Ga2Al3P3As2 (Imm2), at 3 GPa by r2SCAN → lowest optical phonon at the zone centre (negative if imaginary) 83.03 cm⁻¹, mean electronic relative permittivity 8.437, long-wavelength refractive index (mean over directions) 2.905
Hf2PtS6 (P-3m1), +2% uniaxial strain along [11-20] by HSE06+D3 → lowest optical phonon at the zone centre (negative if imaginary) 15.71 cm⁻¹